First-principles data

With r²SCAN with HSE06's shift, we obtain for amorphous 39.7Al2O3–19Y2O3–28.6ZrO2–12.7BaO (mol%) (remark: a learned potential made the glass) a calculated E_Tauc of 5.626 eV and a n(633 nm) of 1.854. Calculations on amorphous Si0.54Ba0.23Zr0.23O0.885N0.59 with r²SCAN with HSE06's shift (remark: a learned potential made the glass) yield a calculated E_Tauc of 3.860 eV and a n(633 nm) of 1.959. With r²SCAN with HSE06's shift, we obtain for amorphous Zr0.36Hf0.23Al0.22Si0.19O1.005N0.59 (remark: a learned potential made the glass) a calculated E_Tauc of 3.781 eV and a n(633 nm) of 2.173. Calculations on amorphous La56Al30Hf14 oxide with r²SCAN with HSE06's shift (remark: a learned potential made the glass) yield a calculated E_Tauc of 5.483 eV and a n(633 nm) of 1.966.